Calculated properties

r2SCAN+rVV10 with HSE06 band edges gives the triclinic HfZrO$_{4}$(101) [baddeleyite (-101)]/CaMg$_{2}$As$_{2}$(10-11) heterointerface a valence offset (film less substrate) of -3.32 eV and a conduction offset (film less substrate) of 0.20 eV.
r2SCAN+rVV10 predicts that LaYO$_{3}$(100) deposited on Ar(110) has a work of separation of 0.14 J/m², a shortest distance across of 3.17 Å and an interface dipole of 0.49 eV.
hybrid DFT (HSE06) gives the ZnSe(100)/AlAs(100) heterointerface, lattice match 2 (remark: this method missed its lab check) a conduction offset (film less substrate) of 0.20 eV.
r2SCAN with HSE06 band edges predicts that Si(110) contacted by Zr$_{5}$Si$_{3}$, with N segregation (remark: this method failed its lab check) has an electron barrier of 0.27 eV and a hole barrier of 0.85 eV.
r2SCAN+rVV10 gives Cmce Ga(111) on R3m InSe(0001) a shortest distance across of 2.65 Å and an interface dipole of 0.13 eV.
r2SCAN+rVV10 predicts that SrY$_{2}$O$_{4}$(001) deposited on BeS(110) has a work of separation of 1.33 J/m², a shortest distance across of 1.53 Å and an interface dipole of -0.98 eV.
a dielectric-dependent hybrid + SOC gives NaTaO$_{3}$/LaAl$_{x}$In$_{1-x}$O$_{3}$ (x = 0.5) on a (001) GdScO$_{3}$ substrate a hole barrier from the first layer into the second of -0.062 eV, a computed first layer's gap of 4.162 eV and a computed second layer's gap of 6.271 eV.
r2SCAN+rVV10 with HSE06 band edges predicts that NbIr(110) on BaPdS$_{2}$(110) (remark: this method failed a lab check: a barrier's change between two metals on one substrate) has an electron barrier of -0.09 eV and a hole barrier of 1.30 eV.
r2SCAN+rVV10 with HSE06 band edges gives the InAs(110)/GaSb(110) heterointerface (remark: this method missed its lab check) a conduction offset (film less substrate) of -0.90 eV. As measured, the interface of InAs with GaSb has a conduction band offset of 0.88 eV (GaSb's edge is the higher, 300 K).
r2SCAN with HSE06 band edges gives AlN(10-10) contacted by MgEr (remark: this method failed its lab check; 4f levels left out) an electron barrier of 2.58 eV and a hole barrier of 3.03 eV.
r2SCAN+rVV10 predicts that Ir$_{4}$Si$_{5}$(100) deposited on BaPdS$_{2}$(110) (remark: this method failed a lab check: work of separation) has a work of separation of 1.00 J/m².
HSE06 + SOC gives Si$_{1-x}$Ge$_{x}$ (x = 0.3125)/Si on a (001) Si$_{0.75}$Ge$_{0.25}$ substrate an electron barrier from the first layer into the second of -0.252 eV, a hole barrier from the first layer into the second of 0.204 eV, a computed first layer's gap of 1.009 eV and a computed second layer's gap of 0.961 eV.